Calculated properties

According to r²SCAN+rVV10, a free-standing (111) film of 5 cation layers cut from polar orthorhombic (Pca21) Hf0.5Zr0.5O2 (polar axis c, Hf and Zr in alternate planes, with 4 × (O added as a peroxide) on each face per 45 Å² cell) (remark: the same calculation in HSE06 missed its lab check; the k-mesh can miss a band edge) has an ionisation energy (from the bulk band edge, polarization's positive face) of 7.50 eV and an ionisation energy (from the bulk band edge, polarization's negative face) of 8.63 eV.